Cs2Ag2SnTe4 [Ibam, #72] | r²SCAN+rVV10 | density: 5.63 g/cm³ | cohesive energy: 3.01 eV/atom
BaCe3O4Cl4 [P4mm] | GGA-PBE | energy of formation: -2.96 eV/atom
K3(H2SO4)(HSO4)3 [P1, #1] | r²SCAN | net moment: 0.00 μB/atom
3R-zirconium dichloride | r²SCAN+rVV10 | density: 4.19 g/cm³ | energy above competing phases: -103 meV/atom | cohesive energy: 4.91 eV/atom